Computed values

| formula | symmetry | system | functional | remark | smallest-magnitude principal value of the ¹³C hyperfine tensor [MHz] | intermediate-magnitude principal value of the ¹³C hyperfine tensor [MHz] | ¹³C hyperfine tensor eigenvalue with the largest absolute value [MHz] | core polarisation term of the ¹³C isotropic HFCC [MHz] |
|---|---|---|---|---|---|---|---|---|
| 4H-SiC | P6$_3$mc, no. 186 | complex of a Ti substitutional on Si and a Si-on-C antisite defect, 4H polytype, charge +3, spin 1/2, on the quasi-cubic site of C and the quasi-cubic site of Si, about Cs symmetry, nucleus: C with 4 Si at 1.87 to 1.90 Å, 3.74 Å from the atom with the most spin, mean of 2 alike | HSE06 | the ground state is unsure | 1.66 | 1.89 | 6.32 | -1.19 |
| C | Fd$\bar{3}$m, no. 227 | complex of a monovacancy and a substitutional Ge atom, charge -1, spin 1/2, about C2h symmetry, nucleus: C with 4 C at 1.52 to 1.55 Å, 2.44 Å from the atom with the most spin, mean of 4 alike | HSE06 | - | 7.07 | 7.19 | 13.0 | -1.95 |